Calculated properties

At the r²SCAN+rVV10 level, C6H16Cl2GeN8 [C2/c] shows a nearest neighbours (C–H) of 1.08 Å, a nearest neighbours (N–N) of 1.14 Å, a nearest neighbours (C–N) of 1.49 Å, a nearest neighbours (Ge–N) of 1.96 Å and a nearest neighbours (Ge–Cl) of 2.29 Å.

At the r2SCAN level, Fe3B4 [Immm] shows a nearest neighbours (B–B) of 1.72 Å and a nearest neighbours (Fe–B) of 2.07 Å.

At the r2SCAN level, Ni2Se3 [P-31c] shows a nearest neighbours (Ni–Se) of 2.40 Å.

According to r2SCAN, Ta2VIr [Fm-3m] has a nearest neighbours (Ta–Ir) of 2.73 Å and a nearest neighbours (Ta–V) of 2.73 Å.

According to r²SCAN+rVV10, RbKNaBr3 [P21/m] has a nearest neighbours (Na–Br) of 2.87 Å, a nearest neighbours (K–Br) of 3.25 Å and a nearest neighbours (Rb–Br) of 3.43 Å.

At the r²SCAN+rVV10 level, Y2MnFeCl2 [P3m1] shows a nearest neighbours (Mn–Fe) of 2.23 Å and a nearest neighbours (Y–Cl) of 2.79 Å.

At the r²SCAN+rVV10 level, C17H15IO2S [P-1] shows a nearest neighbours (C–H) of 1.08 Å, a nearest neighbours (C–O) of 1.37 Å, a nearest neighbours (C–C) of 1.38 Å, a nearest neighbours (O–S) of 1.50 Å and a nearest neighbours (C–I) of 2.11 Å.

According to r2SCAN, RhPt2Bi4 [C2/m] has a nearest neighbours (Pt–Bi) of 2.77 Å and a nearest neighbours (Rh–Bi) of 2.77 Å.